Within r2SCAN+rVV10, the Ge3Se4 (010) surface (space group P2_12_12_1, no. 19) is found to have a γ_surf of 0.2 J/m2.